We ran r²SCAN+rVV10 on Ca2ZnSb2 in Ibam, no. 72 and found that its N(E_F) is 0.043 per eV per atom.
When Sc3Ni2CuZn3 in P-62m is calculated with DFT (r2SCAN), the N(E_F) is 0.73 per eV per atom.